Simulation summary

LiTaPtZn (F-43m) was studied in PBEsol, where its hole mass (harmonic mean over directions) equals 0.310 m_e, its shear modulus (Hill average) equals 79.70 GPa, its Young's modulus (Hill average) equals 207.7 GPa, its elastic constant C11 equals 225.1 GPa and its elastic constant C12 equals 151.4 GPa.
Within r²SCAN, Nb4Rh4Ga2BiSb (I-4) is found to have a hole mass (harmonic mean over directions) of 0.448 m_e.
RbInO2 (R-3m) was studied in r²SCAN (remark: doubtful), where its hole mass (harmonic mean over directions) equals 1.368 m_e.
Ca4Au2AsP (P2/m) was studied in r²SCAN (remark: doubtful: the gap is so narrow that the bands may be inverted), where its hole mass (harmonic mean over directions) equals 0.406 m_e.
Within r²SCAN, SrIn2SnO6 (R3) (remark: doubtful) is found to have a hole mass (harmonic mean over directions) of 3.525 m_e.
Within AK13, Mg2GaPN4 (Pmn21) (remark: doubtful) is found to have a hole mass (harmonic mean over directions) of 1.889 m_e.
Within PBEsol, CsLuRuH6 (F-43m) is found to have a hole mass (harmonic mean over directions) of 2.874 m_e.
BaSr2Bi2 (P-3m1) was studied in mTASK, where its hole mass (harmonic mean over directions) equals 0.371 m_e.